{"formula": "Ti2PbBaO6", "sg": "I4mm", "case": "(001) plane strained biaxially by +1.6%, remaining dimensions unchanged", "xc": "DFT-PBEsol", "remark": "doubtful", "electron effective mass [m0]": 0.71}
{"formula": "aluminium nitride", "sg": "P63/mmc", "case": "initialized in the NiAs-type phase", "xc": "rSCAN", "energy difference ΔE with respect to the wurtzite phase [meV per atom]": 345.9}